Task: estimate the PET-OMat-S (machine-learned potential) result for As replacing Ti in TiSi2 [#153] (1 of 9 replaced).
Answer: substitution energy 3.86 eV

Q: What does r2SCAN+D3(BJ) give for Nb replacing In in monoclinic In2Ge2O7 (1 of 6 replaced)?
A: The substitution energy is -0.58 eV.

Task: estimate the DFT-HSE06 result for Se substituting for S in a sheet of YSI (1 in 12) (remark: doubtful: it includes the strain energy of another functional's geometry).
Answer: substitution energy 0.40 eV

Q: What does PET-OMat-S (machine-learned potential) give for Cu replacing Ni (site 2 of 3) in Sr2Ni4Ga3Sn [#21] (1 of 12 replaced)?
A: The substitution energy is 0.22 eV.

Q: What does DFT (LDA) give for In substituting for Cu in Pt7Cu [Fm-3m] (1 in 4) (remark: doubtful: it includes the strain energy of another functional's geometry)?
A: The substitution energy is -1.15 eV.

Q: What does DFT-PBEsol give for Mn replacing Cu in CuInHfSe4 [#74] (1 of 4 replaced)?
A: The substitution energy is 0.25 eV.

Q: What does DFT-r2SCAN give for Au replacing Ni (site 3 of 3) in CoPt2Ni [#8] (1 of 12 replaced)?
A: The substitution energy is 0.73 eV.

Task: estimate the DFT-HSE06 result for Bi replacing Sn (site 3 of 5) in SiSn [#5] (1 of 15 replaced) (remark: doubtful: it includes the strain energy of another functional's geometry).
Answer: substitution energy 1.06 eV

Task: estimate the DFT-r2SCAN result for Cl replacing O (site 1 of 6) in CdHg2SeO6 [#2] (1 of 24 replaced).
Answer: substitution energy 1.68 eV

Task: estimate the DFT-r2SCAN result for Ag substituting for Mg (site 1 of 3) in K2Mg3SiP4 [C2] (1 in 9).
Answer: substitution energy 2.33 eV

Q: What does DFT-r2SCAN give for Zn substituting for Ga in Ag2GaAlO4 [I-4] (1 in 4)?
A: The substitution energy is 2.76 eV.

Task: estimate the DFT-PBEsol result for Pb replacing Ag in Co2NiAg [#139] (1 of 9 replaced).
Answer: substitution energy 0.17 eV